Calculated properties

At the r2SCAN level, a neutral Se vacancy in orthorhombic ZnY2Se (space group Cmcm) (Se-rich limit) shows a formation enthalpy of 4.7 eV.
According to r2SCAN+rVV10, a (100)-oriented surface of tetragonal Ga3Sc5 (space group I4/mcm) has an E_vac − EF of 3.5 eV.
According to r2SCAN, hexagonal Lu3Sm (space group P6_3/mmc) (remark: 4f moments left out; the magnetic order is undecided) has a largest local moment of 0.32 μB, a spontaneous magnetization of 0.20 T, an absolute value of the spin polarization at EF of 15 % and a lowest energy among non-FM spin configurations, referenced to FM of 4 meV per magnetic atom.
According to r2SCAN, against HSE06's band edges, interstitial Cu in ZnCN2 (space group I-42d) has a donor ionization energy of 1.51 eV, an acceptor ionization energy ΔEA from the valence band edge of 3.39 eV and a deepest defect level measured from the nearest band edge of 1.51 eV.
According to r2SCAN, a He interstitial defect in AlZr2C MAX phase has a binding energy for single-He insertion of -1.31 eV, a ΔV_rel(He_i) of 4.1 Å3 and a He-induced change in net cell magnetic moment (one atom added) of 0.00 μB.
At the r2SCAN+rVV10 level, a (102)-oriented surface of tetragonal AlInAuCuTe4 (space group I-4) shows a surface formation energy of 0.4 J/m^2.
At the HSE06, as a correction to r2SCAN+rVV10 level, a (110)-oriented surface of orthorhombic NbCu3Te2Se2 (space group Cmm2) shows an ionization potential from the HSE06 hybrid functional of 4.71 eV and a hybrid-functional (HSE06) electron affinity at the most stable facet of 3.16 eV.
According to py-sc-fermi, on r2SCAN's energies with HSE06's band edges, SrZnB2O5 (space group C2) (remark: or less) has a log10 of the free hole concentration in cm⁻³ at 700 K of 4.9.